With PBEsol+DMFT, we obtain for VFe2Ni3 (P4/mmm) a largest long-lived d-shell local moment in the paramagnetic state of 2.078 μ_B and a maximum instantaneous local moment of a d shell of 2.505 μ_B.
Calculations on RuGe (P6/mmm) with AM05 yield a DOS within ~0.2 eV of EF of 1.311 states/eV per atom.
With r2SCAN+D3(BJ), we obtain for ordered Hf0.75Ti0.25S2 (R-3m) a formation energy from the elements of -1.80 eV/atom.
Calculations on Pb3GeSe4 (I4/mmm) with GW (G₀W₀@r2SCAN) yield a calculated Eg^dir of 0.703 eV and a median photon energy hν for optical transitions of 2.933 eV.
With r2SCAN+D3(BJ), we obtain for EuGe2-type BaSi2 (biaxial ε∥ = +0.75%, (11-20) plane) a DOS within ~0.2 eV of EF of 0.276 states/eV per atom and a ⟨vF⟩ of 5.777 10⁵ m/s.
With r2SCAN+rVV10, we obtain for SnSi4C3Ge2 (Imm2) (biaxial ε∥ = +1%, (100) plane) a lattice constant a of 3.105 Å, a length of lattice vector b of 3.258 Å, a c of 32.11 Å, a ρ of 4.216 g/cm^3, a nearest-neighbor distance averaged over all atoms of 2.031 Å and a minimum distance from Si to its nearest neighbors of 1.804 Å.
Calculations on MnAu3Al (P2_1/m) with PBEsol yield a lowest zone-centre optic mode frequency (negative when imaginary) of 36.61 1/cm.
With r²SCAN, we obtain for Pd9CuSn2 (P4/mmm) (+1% uniaxial strain parallel to [110]) a calculated E_gap of 0.00 eV.